Simulation summary

compound & case & theory & remark & result \\
\hline
a shorted capacitor of polar (Pca21) Hf0.5Zr0.5O2 (001) between W(110) electrodes & 8 cation planes thick, ordered alloy, bcc W strained to fit the film, abrupt single-domain model, polarization counted from cubic fluorite, with 1/6 O removed for each outermost cation at its top interface, polarized toward the top interface & r2SCAN+rVV10 & not checked against measurements & out-of-plane zero-field polarization of the structure at the film center, relative to cubic fluorite 57.5 μC/cm2; D (mid-film) 57.9 μC/cm2; out-of-plane strain at the film centre with respect to bulk constrained to the same in-plane lattice -0.2 %; average out-of-plane polar off-centering of cations relative to anions in the bulk 0.29 Å \\
short-circuited Al(111)/wurtzite Al0.67Sc0.33N(0001)/Al(111) capacitor & t_FE = 12 cation layers, ordered alloy (minority-cation zigzag chains), Al (fcc) strained to the FE, abrupt interfaces, single domain & r2SCAN+rVV10 & not checked against measurements; an electrode reconstructed & zero-field P_z of the mid-film structure (layered hexagonal reference) 107.1 μC/cm2; D (mid-film) 107.5 μC/cm2; out-of-plane strain at the film centre with respect to bulk constrained to the same in-plane lattice 0.0 % \\
(001)-oriented SrRuO3/P4mm-BaTiO3/SrRuO3 heterostructure with RuO2-terminated electrodes under short-circuit boundary conditions & ferroelectric thickness 25 cation layers, BaO terminal planes, cubic perovskite SrRuO3 contacts strained to match the film, ideally abrupt interfaces, one domain & r2SCAN+rVV10 & not checked against measurements; a band edge is near the Fermi level in r2SCAN+rVV10, so carriers may spill into the film & P_z(E = 0) of the mid-film structure 26.6 μC/cm2 \\
shorted PbTiO3-based FeCAP (P4mm phase, (001) orientation) with Pt(001) electrodes & 17 cation planes thick, ending in TiO2, fcc Pt strained to fit the film, abrupt single-domain model, with Hf in place of all the outermost cations at its top interface, polarized toward the top interface & r2SCAN+rVV10 & not checked against measurements & P_z(E = 0) of the mid-film structure 99.9 μC/cm2; D (mid-film) 101.0 μC/cm2; out-of-plane strain at the film centre with respect to bulk constrained to the same in-plane lattice 1.4 %; average out-of-plane polar off-centering of cations relative to anions in the bulk 0.41 Å \\
(111)-oriented polar orthorhombic Hf0.5Zr0.5O2 (space group Pca2_1) between short-circuited (0001)-oriented ruthenium electrodes & 6 cation planes thick, ordered alloy, hcp Ru strained to fit the film, abrupt single-domain model, polarization counted from cubic fluorite, with 1/2 O removed for each outermost cation at its top interface, polarized away from the top interface & r2SCAN+rVV10 & not checked against measurements & out-of-plane zero-field polarization of the structure at the film center, relative to cubic fluorite 36.6 μC/cm2; D (mid-film) 37.8 μC/cm2; out-of-plane strain at the film centre with respect to bulk constrained to the same in-plane lattice -0.1 %; average out-of-plane polar off-centering of cations relative to anions in the bulk 0.17 Å \\
wurtzite-type Al0.67Sc0.33N(0001) layer contacted on both sides by grounded TiN(001) electrodes & 8-cation-plane alloy slab with ordered zigzag chains of the minor cation, TiN in the NaCl structure epitaxially strained to the slab, atomically abrupt contacts, no domain walls & r2SCAN+rVV10 & not checked against measurements; the electrode is strained by up to 5.6%; a band edge is near the Fermi level in r2SCAN+rVV10, so carriers may spill into the film & zero-field P_z of the mid-film structure (layered hexagonal reference) 98.8 μC/cm2; D (mid-film) 95.7 μC/cm2 \\
shorted capacitor of wurtzite Al0.67Sc0.33N (0001) on Pt(111) and under Ti-ended TiN(111) & 8 cation planes thick, ordered alloy with zigzag chains of the rarer cation, fcc Pt and rock-salt TiN strained to fit the film, abrupt single-domain model, polarized toward the top interface & r2SCAN+rVV10 & not checked against measurements; the top electrode is strained by up to 5.6% & zero-field P_z of the mid-film structure (layered hexagonal reference) 105.9 μC/cm2; D (mid-film) 105.5 μC/cm2; out-of-plane strain at the film centre with respect to bulk constrained to the same in-plane lattice -0.1 % \\
(001)-oriented polar orthorhombic ZrO2 (space group Pca2_1) between short-circuited (110)-oriented niobium electrodes & film thickness 8 cation planes, BCC Nb electrodes strained to the film, sharp interfaces, single domain, cubic fluorite reference for P & r2SCAN+rVV10 & not checked against measurements & out-of-plane zero-field polarization of the structure at the film center, relative to cubic fluorite 50.7 μC/cm2; D (mid-film) 49.9 μC/cm2; out-of-plane strain at the film centre with respect to bulk constrained to the same in-plane lattice 0.0 %; average out-of-plane polar off-centering of cations relative to anions in the bulk 0.29 Å \\